rutile-type TiO2 with 2 substitutional Al on the Ti sublattice and 1 vacancy on the O sublattice per 8-formula-unit cell, lowest arrangement found, (101) film clamped to the lattice of MoO2, space group P1 | r2SCAN+rVV10 (remark: not checked against measurements) | calculated band gap Eg 2.63 eV
amorphous Al2O3 film surface with an areal OH density of 7.2/nm², reaction O-H* + RuCpEt(CO)2 → O-Ru(C5H5)(CO)2* + C2H6 (RuCpEt(CO)2 = dicarbonyl(cyclopentadienyl)(ethyl)ruthenium), 1.11 nm² cell, gas at 10 Pa | transition-state theory on r2SCAN+rVV10 (remark: this method missed its lab check on sticking probabilities; includes a surface proton's move; one patch of a glass that a learned potential made; the saddle may be that of another motion; the slab has a lower form; with estimated vibrations) | log10 of the pre-exponential factor for the reaction from the adsorbed state in s⁻¹ at 250 °C 12.7 | log10 of the rate constant from the adsorbed state in s⁻¹ at 250 °C -3.7
amorphous InGaZnO4 of low density (4.75 g/cm³), In atom (neighbours O at 2.08, 2.10, 2.11 and 2.38 Å; nearest metal Ga at 3.04 Å; 1.92 Å from the defect) at an O vacancy (charge +1; the missing O was bonded to 1 In and 1 Ga; nearest metals Ga at 1.9 Å, In at 1.9 Å, In at 3.2 Å, Zn at 3.5 Å and Zn at 3.9 Å) | LAK on r2SCAN geometries (remark: a learned potential made the glass; this form is never the stable one in HSE06) | Ns↑ − Ns↓ in the atom's PAW sphere 0.054 electrons | p spin population ρp inside the atom's PAW sphere 0.071 electrons | d contribution to the atomic spin moment inside the PAW sphere 0.005 electrons
Hf (No. 194), CTB on (10-11) | PBEsol on r2SCAN geometries (remark: not checked against measurements) | planar fault energy 165 mJ/m²
freestanding (111)-oriented cubic Fm-3m ZrO2 thin film with a thickness of 4 cation layers, bare, held to its symmetry | r2SCAN+rVV10 (remark: not checked against measurements; keeps its phase only while its symmetry is held) | surface energy σ (mean of both faces) 1.27 J/m² | energy above the bulk monoclinic (P21/c) polymorph 581.0 meV per cation | ΔE above the lowest-energy configuration found for the same film 27 meV per cation | magnitude of the vacuum potential step across the slab 0.00 eV
a-Al2O3/β-Ga2O3(-201), O atom (bonded to 3 Al at 1.74 to 1.93 Å; 2.8 Å from the defect's centre; 3.5 Å into the amorphous Al2O3 from the interface) at an O vacancy (charge 0; 5.4 Å into the amorphous Al2O3 from the interface) in a stack | r2SCAN ΔSCF on HSE06 geometries (remark: atoms' shifts narrowly missed their lab check; one small model of the interface; the glass has partly ordered) | O 1s core-level shift (CLS) referenced to the same atom in the defect-free cell -0.26 eV
gaseous Ga(SMe)3, name: tris(methanethiolato)gallium | PBE0-D3(BJ)//ωB97X-D3(BJ) (remark: not checked against measurements) | vertical ionization energy 8.56 eV | adiabatic ionization potential 8.46 eV | electron affinity (adiabatic) 0.84 eV | anion VDE 2.03 eV
Ru(PF3)2* fragmentation step giving Ru(PF3)* + PF3* on an Ru(0001) slab | harmonic transition-state theory on rev-vdW-DF2 (remark: this method missed its lab check on barriers; an earlier saddle may be higher) | lg(k_fwd/s⁻¹) at 200 °C 8.4 | lg(k_fwd/s⁻¹) at 300 °C 9.1 | lg(k_fwd/s⁻¹) at 400 °C 9.6
gas-phase TiHF fragmenting into TiH and atomic fluorine | B2GP-PLYP-D3(BJ)//ωB97X-D3(BJ) (remark: not checked against measurements) | ΔE_diss(0 K) 6.36 eV
gas-phase reaction HfCl2(OH)2 → HfCl(OH)2 + Cl | ωB97M(2)//PBE0-D3(BJ) (remark: not checked against measurements) | bond dissociation enthalpy at 298 K 509.1 kJ mol⁻¹
transition state for O diffusion into Si-terminated IrSi(011), axes b < a < c, 1.3 O atoms/nm², between its most stable site up to 2.15 Å deep and that 2.15 to 4.3 Å deep | rev-vdW-DF2 | maximal displacement magnitude among host atoms 0.64 Å | E_strain(host) 1.35 eV
TiN (100), bare, reaction Mo(PhEt)2 → Mo(PhEt)* + PhEt* (Mo(PhEt)2 = bis(ethylbenzene)molybdenum) at a full inhibitor layer of acetylacetone (enol) (bound by Hacac → C5H7O2* + ½ H2; 3.4 per nm²), 1.78 nm² cell, gas at 10 Pa | transition-state theory on r2SCAN+rVV10 (remark: not checked against measurements; a surface atom is drawn up, over an unknown barrier; from a constrained structure, not a true saddle; the final products' energy is unknown; with estimated vibrations) | base-10 logarithm of the per-site net rate in s⁻¹ at 150 °C, assuming no competing reactions -88.0 | base-10 logarithm of the per-site net rate in s⁻¹ at 250 °C, assuming no competing reactions -71.5 | base-10 logarithm of the per-site net rate in s⁻¹ at 350 °C, assuming no competing reactions -60.3
Fe + Re system (two neutral atoms in free space), lowest electronic state found, relative to the separate atoms | scalar-relativistic MP2 (remark: not checked against measurements) | interatomic potential at 0.3 Å 10659.7 eV | interatomic potential at 0.35 Å 7059.0 eV
a vacancy of Se beside a vacancy of Se in the same plane in free-standing monolayer InSe | dielectric-dependent range-separated hybrid r2SCAN | stable charge state at midgap Fermi level 0.00 e | most positive stable charge state 2 e | lowest stable charge state -2 e
amorphous indium gallium zinc oxide with an atomic ratio of In:Ga:Zn = 2:2:1, O atom (bonded to 2 In and 1 Ga; 3.17 Å from the defect) at interstitial H (charge -1; as H on metal; nearest metals In at 1.9 Å, In at 2.0 Å, In at 2.8 Å, In at 3.1 Å and In at 3.4 Å) | DFT (r2SCAN) (remark: such values missed their lab check; a learned potential made the glass; usually not the lowest form at this charge) | nuclear quadrupole coupling constant C_Q of ¹⁷O 3.37 MHz | quadrupolar asymmetry parameter ηQ 0.43
Σ5 (310)[001] symmetric tilt grain boundary in bcc Ta | DFT-PBEsol (remark: the same calculation in r2SCAN missed its lab check; may depend on the cell's size) | grain-boundary energy, γGB 1.496 J/m²
SiO2/Si(111) stack, O atom (bonded to 2 Si at 1.62 to 1.64 Å with an angle of 140°; 2.6 Å from the defect's centre; 5.1 Å into the amorphous SiO2 from the interface) at an O vacancy (charge 0; 5.6 Å into the amorphous SiO2 from the interface) in a stack | r2SCAN ΔSCF on HSE06 geometries (remark: atoms' shifts narrowly missed their lab check; one small model of the interface) | O 1s binding energy shift relative to the average inside the defect-free amorphous SiO2 -0.56 eV
gaseous Zr2(C8H13O3)2(OiPr)6 in the saturated vapor over solid Zr2(C8H13O3)2(OiPr)6 (C8H13O3 has SMILES CC([O-])=CC(=O)OC(C)(C)C), molecular crystal, space group P-1, 2 formula units per primitive cell | rev-vdW-DF2 (remark: this method missed its lab check on differences between like compounds; melting and decomposition are ignored; this method overstates metal-organics' vapor pressures, on average over tenfold; a very soft mode may overstate the entropy and pressure; this functional's sublimation energies depend on the pseudopotentials) | vapour-phase mole fraction at the temperature where the vapour pressure reaches 1 Torr 0.24
the reaction TaCp(CO)4* → TaCp(CO)3* + CO* on Al-terminated Al3Ta(110) | r2SCAN+rVV10//rev-vdW-DF2 (remark: the same calculation in rev-vdW-DF2 missed its lab check) | activation energy (Ea) relative to the adsorbed reactant state 0.28 eV | transition-state energy relative to the gas-phase reactant -0.65 eV
beta-SiC, substitutional B on the C site, 3C polytype, charge +1, spin 1, about C3v symmetry, nucleus: C with 4 Si at 1.88 to 1.89 Å, 6.16 Å from the atom with the most spin, mean of 6 alike | hybrid DFT (HSE06) (remark: the ground state is unsure) | ¹³C Fermi contact term a 1.46 MHz | axial component b of the carbon-13 hyperfine tensor (A∥ = a + 2b) 1.09 MHz | spin-up minus spin-down electron count in the atom's Voronoi cell 0.018 electrons | Ns↑ − Ns↓ in the atom's PAW sphere 0.001 electrons | p contribution to the site's PAW-sphere spin magnetisation 0.011 electrons
TiO2 (anatase, 8 f.u.) with Ti partially replaced by 1 La and 1 P, lowest arrangement found, stress-free, space group P1 | r2SCAN+rVV10 (remark: not checked against measurements; the anatase cell is probably only metastable; the anatase cell is partly reconstructed) | maximum displacement d_max of O from its ideal site 1.26 Å
gaseous InH3(NMe3), name: trihydrido(trimethylamine)indium | ωB97M-V without VV10//ωB97X-D3(BJ) (remark: not checked against measurements) | α_iso (static, electronic) 13.4 Å^3
ZrO2/SiO2 on Si(001), O atom (bonded to 2 Si at 1.63 Å with an angle of 135°; 2.9 Å into the amorphous SiO2 from the Si/SiO2 interface at the channel's upper face) in a stack | PBEsol ΔSCF on HSE06 geometries (remark: atoms' shifts narrowly missed their lab check; one small model of the interface) | O 1s core-level shift (CLS) from the average BE inside the amorphous SiO2 covering the channel's upper face 0.03 eV | initial-state part of ΔEB(O 1s) w.r.t. the mean EB of interior sites in the amorphous SiO2 atop the channel -0.03 eV | final-state (FS) part of the oxygen 1s photoemission shift, measured from the average line inside the amorphous SiO2 atop the channel 0.06 eV
bare W(110), surface W atom (bonded to H and 10 W, and to Cl of the adsorbate; level with the adsorbate-free surface's top heavy atom) beside reacted HfCp2Cl2 (split into C10H9ClHf (on W), H (on W) and Cl (on W)), coverage 0.88 per nm² | r2SCAN+rVV10 (remark: other products may be lower) | length of the W–H bond 1.98 Å | smallest bonded W–W distance 2.68 Å | longest W–W bond 3.25 Å | W(surface)-Cl(adsorbate) bond distance 2.52 Å
Ir(111) surface with a 1/4 ML (2×2) oxygen overlayer in fcc hollow sites, Ge atom (in ClGe; bonded to Cl, and to 3 Ir of the surface) of reacted GeCl4 (split into ClGe (on Ir) and 3 × Cl (on Ir)), coverage 0.98 per nm² | r2SCAN+rVV10 (remark: other products may be lower) | length of the Ge–Cl bond 2.10 Å | distance from Ge to the nearest surface Ir atom 2.43 Å | d_max(Ge–Ir) to the surface 2.44 Å | height above the topmost non-hydrogen atom of the adsorbate-free surface 0.7 Å
amorphous indium gallium zinc oxide with an atomic ratio of In:Ga:Zn = 1:1:2, O atom (bonded to 1 Ga and 2 Zn; 2.87 Å from the defect) at interstitial H (charge +1; as a hydroxyl; nearest metals Zn at 2.2 Å, Zn at 2.5 Å, Zn at 2.5 Å, In at 2.7 Å and Zn at 3.1 Å) | DFT (r2SCAN) (remark: such values missed their lab check; a learned potential made the glass) | nuclear quadrupole coupling constant C_Q of ¹⁷O 6.33 MHz | quadrupolar asymmetry parameter ηQ 0.17
aqueous cleavage of the Si-O bond of Si(OH)3-OSiH3 (a cluster model of SiO2) by water (helped by acetic acid), 3 further explicit waters, etchant at 1 mol/L, associative path | ωB97M-V/SMD//B3LYP-D4 (remark: this method missed its lab check; in ωB97M-V/SMD it lies below a neighboring minimum, so is no barrier from that side) | free energy of the H-transfer transition state TS3 relative to the isolated reactants at 25 °C 75.7 kJ mol⁻¹
HfO2/nitrided SiO2 on Si(001), Si dangling bond (backed by three Si) (charge -1; 0.5 Å into the Si from the Si/SiO2 interface at the channel's upper face; nearest its centre are Si at 0.0 Å, Si at 2.3 Å and Si at 2.3 Å) in a stack | PBEsol on HSE06 geometries (remark: atoms' shifts narrowly missed their lab check; one small model of the interface) | defect-induced Si 2p BE shift in the initial-state approximation (one atom, 0.0 Å from the defect center) -0.34 eV | defect-induced Si 2p XPS binding energy shift in the initial-state approximation for an atom located 2.3 Å from the center of the defect, ranked 3rd of the 3 types there in descending order of value -0.84 eV | defect-induced initial-state Si 2p binding-energy shift for one atom 2.3 Å from the defect center (2nd highest value among 3 site types at that distance) -0.29 eV | defect-induced chemical shift of the silicon 2p binding energy (initial state, one atom, highest value among 3 environments at 2.3 Å from the defect centre) 0.09 eV | defect-induced Si 2p BE shift in the initial-state approximation (one atom, 2.5 Å from the defect center) -0.77 eV | defect-induced O 1s BE shift in the initial-state approximation (one atom, 2.8 Å from the defect center) -1.23 eV
amorphous In-Ga oxide (In:Ga = 3:1), O atom (bonded to 2 In and 1 Ga at 1.86 to 2.17 Å), defect-free, quenched sample 4 | r2SCAN with semicore states (remark: such values missed their lab check; a learned potential made the glass) | nuclear quadrupole coupling constant C_Q of ¹⁷O 5.62 MHz
solid Zr(C17H29)(C7H7) (C17H29 has SMILES CC(C)c1c[c-](C(C)C)c(C(C)C)c1C(C)C, C7H7 has SMILES C1=CC=C[CH-]C=C1), molecular crystal, space group P21/c, 4 formula units per primitive cell | rev-vdW-DF2 | average Zr–C bond length 2.425 Å | intermolecular d_min(C···H) 2.65 Å | shortest H···H contact between neighboring molecules 2.12 Å | shortest C···C contact between neighboring molecules 3.56 Å
non-crystalline In2O3, O atom (bonded to 3 In at 2.08 to 2.30 Å), defect-free, quenched sample 3 | HSE06 on r2SCAN geometries (remark: such values missed their lab check; a learned potential made the glass; the sign means little, as η is near 1) | nuclear quadrupole coupling constant C_Q of ¹⁷O 6.23 MHz
amorphous indium gallium zinc oxide with an atomic ratio of In:Ga:Zn = 10:1:1, In atom (with a share of the trapped electrons; neighbours O at 2.12, 2.14, 2.15 and 2.21 Å; nearest metal In at 2.90 Å; 1.83 Å from the defect) at an O vacancy (charge 0; the missing O was bonded to 2 In and 1 Ga; nearest metals In at 1.7 Å, In at 1.8 Å, Ga at 2.2 Å, In at 3.6 Å and Zn at 3.8 Å) | LAK on r2SCAN geometries (remark: such values missed their lab check, which had only other elements; a learned potential made the glass; it may ionize in a larger cell) | ¹¹⁵In quadrupolar coupling constant C_Q 166 MHz | quadrupolar asymmetry parameter ηQ 0.49